Simulation summary

Task: estimate the r2SCAN+rVV10 result for Au_4 on single-layer MoTe$_2$ (lowest flat-lying form) (remark: the flat form isn't level).
Answer: smallest Au-Au separation within the cluster 2.57 Å, shortest distance to a surface Te atom 2.57 Å, cluster charge by Bader (QTAIM) partitioning -0.54 e, net spin magnetization of the cluster by Hirshfeld partitioning 0.0 Bohr magnetons and E$_{adh}$ (vs. isolated cluster at its as-adsorbed geometry, positive if bound) 3.06 eV

Task: estimate the r2SCAN+rVV10 result for a 2-atom Au cluster on hydroxylated monoclinic HfO2(-111), with 2.3 terminal OH and 2.3 bridging OH per nm² (lowest heaped or upright form).
Answer: smallest Au-Au separation within the cluster 2.47 Å, shortest distance to a surface O atom 2.10 Å, cluster charge by Bader (QTAIM) partitioning -0.10 e, net spin magnetization of the cluster by Hirshfeld partitioning 0.0 Bohr magnetons and E$_{adh}$ (vs. isolated cluster at its as-adsorbed geometry, positive if bound) 1.91 eV